[DFT (r2SCAN)] a Si dangling bond (backed by three Si) near the interface of HfO2 on Si(001), 0.6 Å into the Si from interface 1, the upper (001) face of Si against HfO2, total charge +1, reaction: Si-H + H in a bond of the channel → bare Si + H2 (remark: one path at one site in one model; the same calculation in HSE06 missed its lab check): activation energy of the forward reaction = 2.38 eV, reverse activation energy = 1.75 eV, reaction energy, ΔE = 0.62 eV